Crystal; Symmetry; Case; Theory; Remark; Result
Bi2 O1 Sr3; No. 63; (150)-oriented surface, top layer O, then Bi; r²SCAN+rVV10; -; average surface stress (fxx + fyy)/2 (positive in tension) 0.4 N/m
Al1 F3; No. 221; neutral F vacancy (V_F), F-rich; r²SCAN; -; E_f 7.26 eV
Mg3 O4 Zn1; No. 123; H interstitial (H_i), in the growth that favours it most; r²SCAN with HSE06 band edges; further charges may be stable; defect formation energy E^f for a mid-gap Fermi level 2.11 eV
Au2 Si2 Tb1; No. 139; (101)-oriented surface, top layer Tb, then Au; r²SCAN; -; work function Φ 2.82 eV
B4 Dy4 F2 O11; No. 15; (001)-oriented surface, top layer B, then O and O, from the bulk band edges; HSE06; 4f levels left out; ionization potential 7.93 eV
RbBF4; Pnma; (001) surface, ending in F over F and Rb; r²SCAN; -; "energy of occupied surface states above the valence band maximum 0.19 eV; average surface stress (fxx + fyy)/2 (positive in tension) 0.2 N/m"
N4 Y3 Zr1; No. 65; -; r²SCAN; -; average volume per atom 13.8 Å³/atom
Ge1 Ir2 Mg2; No. 71; (001)-oriented surface, top layer Mg, then Ir2Ge; r²SCAN; -; average surface stress (fxx + fyy)/2 (positive in tension) 0.7 N/m
TiSnO3; P21/m; interstitial O; r²SCAN+rVV10 with HSE06 band edges; -; "(0/2−) defect level above the top of the valence band 1.68 eV; (0/2−) defect level below the bottom of the conduction band 1.41 eV"
3C-SiC; No. 216; B dopant on a C site (B_C); HSE06; further charges may be stable; emission linewidth at 300 K for electron capture by the 0 charge state 0.46 eV
Hf1 O4 Zr1; No. 7; Y dopant on a Zr site next to a Ti dopant on a Hf site (Y_Zr–Ti_Hf), an ordered alloy; PBE0; -; "(0/−) defect level above the top of the valence band 1.09 eV; (−/2−) defect level above the top of the valence band 4.29 eV; (2−/3−) defect level above the top of the valence band 5.69 eV"
Sb1.5Rh0.5Te3; No. 166; random substitutional alloy; HSE06; -; calculated energy band gap 0.30 eV